Simulation summary

At the r²SCAN level, a Si vacancy near the interface of HfO2 on Si(001) (8.5 Å into the Si from interface 2, the lower (001) face of Si against HfO2, at a site bonded to 4 Si) (remark: one site in one model; shallow levels aren't counted; a nearby site is lower; a lower state of another sort isn't counted) shows a q(E_F = E_VBM), Si of 1 e and an equilibrium defect charge for the Fermi level at E_C of Si of -1 e.